Calculated properties

The (11-20) surface of Nb2Ru [P-3m1] (9.0 Å film) was studied in r2SCAN meta-GGA, where its electronic DOS in a window of about ±0.2 eV centered on the Fermi energy equals 0.810 states/eV per atom.

Within rVV10, Ag1 Au1 In1 Pd1(100) [I4̄m2, no. 119] (10.4 Å thick film) (remark: doubtful) is found to have an electronic DOS in a window of about ±0.2 eV centered on the Fermi energy of 0.386 states/eV per atom.

The (100) surface of Ni3GeSe4 [I-42m] (5.4 Å film) was studied in DFT (PBEsol), where its electronic DOS in a window of about ±0.2 eV centered on the Fermi energy equals 0.679 states/eV per atom.

Within r2SCAN meta-GGA, MgY2S3 [I4/mmm] is found to have an electronic DOS in a window of about ±0.2 eV centered on the Fermi energy of 0.257 states/eV per atom.

Within HSE06 hybrid DFT, C2 N1 Ti3(010) [Immm, no. 71] (6.4 Å thick film) is found to have an electronic DOS in a window of about ±0.2 eV centered on the Fermi energy of 0.207 states/eV per atom.

N3 Ti4(100) [I4/mmm, no. 139] (10.4 Å thick film) was studied in LDA (VWN), where its electronic DOS in a window of about ±0.2 eV centered on the Fermi energy equals 0.610 states/eV per atom.

Al1 Cu1 Ge1(110) [F4̄3m, no. 216] (10.1 Å thick film) was studied in DFT-LDA, where its electronic DOS in a window of about ±0.2 eV centered on the Fermi energy equals 0.373 states/eV per atom.

The (100) surface of Cs2NbCl4I2 [I4/mmm] (11.6 Å film) was studied in r2SCAN+SOC, where its electronic DOS in a window of about ±0.2 eV centered on the Fermi energy equals 1.050 states/eV per atom.

Ba1 Zn1(110) [Pm3̄m, no. 221] (16.9 Å thick film) was studied in vdW-DF3-opt1, where its electronic DOS in a window of about ±0.2 eV centered on the Fermi energy equals 0.908 states/eV per atom.

Within DFT (PBEsol), Ba1 Ca1 La1(100) [P4/nmm, no. 129] (7.8 Å thick film) is found to have an electronic DOS in a window of about ±0.2 eV centered on the Fermi energy of 1.788 states/eV per atom.

Within DFT (PBEsol), Al1 Rh5 Ti4(110) [P4/mmm, no. 123] (8.2 Å thick film) is found to have an electronic DOS in a window of about ±0.2 eV centered on the Fermi energy of 0.984 states/eV per atom.

Cr1 Rh2(0001) [P6₃/mmc, no. 194] (12.7 Å thick film) was studied in r2SCAN+rVV10, where its electronic DOS in a window of about ±0.2 eV centered on the Fermi energy equals 0.722 states/eV per atom.

Al1 C2 Nb4 P1(112̄0) [P6̄m2, no. 187] (7.9 Å thick film) was studied in DFT (PBEsol), where its electronic DOS in a window of about ±0.2 eV centered on the Fermi energy equals 0.692 states/eV per atom.

Ge2 Ir2 Sr1(100) [I4/mmm, no. 139] (8.4 Å thick film) was studied in r2SCAN+SOC, where its electronic DOS in a window of about ±0.2 eV centered on the Fermi energy equals 0.377 states/eV per atom.

Within HSE06 hybrid DFT, a (112̄0) slab of Hf1 Ni2 Ti1 (ca. 8 Å thick, in the ordered crystal's own setting, outermost Ni sites occupied by Co) is found to have an electronic DOS in a window of about ±0.2 eV centered on the Fermi energy of 0.543 states/eV per atom.

Co4 Ir1 Rh2 [C2/m, no. 12] was studied in HSE06 hybrid DFT, where its electronic DOS in a window of about ±0.2 eV centered on the Fermi energy equals 0.414 states/eV per atom, its electron spin polarization in an energy window around EF equals -47.21 % and its largest local spin magnetic moment μ_spin equals 2.211 μ_B.

Within r2SCAN meta-GGA, a (100) slab of Ru1 V1 W1 (thickness ~8 Å, Ni replacing the outermost Ru atoms) is found to have an electronic DOS in a window of about ±0.2 eV centered on the Fermi energy of 0.925 states/eV per atom.

Within HSE06 hybrid DFT, B3 V1(001) [C2/m, no. 12] (11.0 Å thick film) is found to have an electronic DOS in a window of about ±0.2 eV centered on the Fermi energy of 0.372 states/eV per atom.

Within r2SCAN meta-GGA, Cu3 Ni1(112̄0) [R3̄m, no. 166] (5.0 Å thick film) is found to have an electronic DOS in a window of about ±0.2 eV centered on the Fermi energy of 0.572 states/eV per atom, an electron spin polarization in an energy window around EF of -29.96 % and a largest local spin magnetic moment μ_spin of 0.735 μ_B.

Pd1 Rh2(0001) [P3̄m1, no. 164] (13.2 Å thick film) was studied in r2SCAN+SOC, where its electronic DOS in a window of about ±0.2 eV centered on the Fermi energy equals 1.823 states/eV per atom.

Within AM05, a (100) slab of Ca2 Cu2 Ga1 (thickness ~8 Å, Cd replacing the outermost Ca atoms) is found to have an electronic DOS in a window of about ±0.2 eV centered on the Fermi energy of 0.559 states/eV per atom.

Within HISS, Al1 O1 Zr6 [R3̄, no. 148] is found to have an electronic DOS in a window of about ±0.2 eV centered on the Fermi energy of 0.544 states/eV per atom.

Within mBEEF, Ag1 Hf1 Zn1(110) [I4mm, no. 107] (10.8 Å thick film) is found to have an electronic DOS in a window of about ±0.2 eV centered on the Fermi energy of 0.639 states/eV per atom.

Co1 Y2 Zn1(110) [P4/mmm, no. 123] (7.2 Å thick film) was studied in r2SCAN meta-GGA (remark: doubtful), where its electronic DOS in a window of about ±0.2 eV centered on the Fermi energy equals 0.885 states/eV per atom.

The (001) surface of Mg5Au6Ga [Immm] (20.8 Å film) was studied in MVS, where its electronic DOS in a window of about ±0.2 eV centered on the Fermi energy equals 0.243 states/eV per atom.

The (110) surface of Sc3Te4 [C2/m] (11.6 Å film) was studied in DFT (PBEsol), where its electronic DOS in a window of about ±0.2 eV centered on the Fermi energy equals 0.509 states/eV per atom.

Within DFT (PBEsol), Np1 O1 S1(100) [P4/nmm, no. 129] (3.7 Å thick film) (remark: doubtful) is found to have an electronic DOS in a window of about ±0.2 eV centered on the Fermi energy of 2.157 states/eV per atom and an electron spin polarization in an energy window around EF of 100 %.

Within HISS, Pt3 Rh1 Ru4 [P4mm, no. 99] is found to have an electronic DOS in a window of about ±0.2 eV centered on the Fermi energy of 0.694 states/eV per atom.

RuNi2Al3 [P4/mmm] was studied in rMS-RPBEl, where its electronic DOS in a window of about ±0.2 eV centered on the Fermi energy equals 0.338 states/eV per atom.

S6 Sc5 Y1(010) [C2/m, no. 12] (5.5 Å thick film) was studied in HISS+SOC, where its electronic DOS in a window of about ±0.2 eV centered on the Fermi energy equals 0.315 states/eV per atom.

Within optB86b-vdW, Mg8 Pd2 Sn3(100) [Cmmm, no. 65] (13.0 Å thick film) (remark: doubtful) is found to have an electronic DOS in a window of about ±0.2 eV centered on the Fermi energy of 0.356 states/eV per atom.

Ru1 Si3 Sr1(100) [I4mm, no. 107] (6.3 Å thick film) was studied in DFT (PBEsol), where its electronic DOS in a window of about ±0.2 eV centered on the Fermi energy equals 0.580 states/eV per atom.